Computed values

We ran MACE-MPA-0 (machine-learned potential) on FeIr$_{8}$ (space group I4/mmm, #139) and found that its elastic modulus C$_{44}$ is 243.3 GPa, its Poisson's ratio (Hill) is 0.267, its speed of sound (longitudinal, polycrystalline) is 5.673 km/s, its v$_{t}$ (polycrystal) is 3.197 km/s and its θ$_{D}$ from the mean sound velocity is 437.2 K.

We ran PET-MAD-S 1.6 (machine-learned potential) on Sn$_{5}$STe$_{4}$ (space group R$\bar{3}$m, #166) and found that its elastic modulus C$_{44}$ is 34.70 GPa, its Poisson's ratio (Hill) is 0.275, its speed of sound (longitudinal, polycrystalline) is 3.354 km/s, its v$_{t}$ (polycrystal) is 1.869 km/s and its θ$_{D}$ from the mean sound velocity is 197.6 K.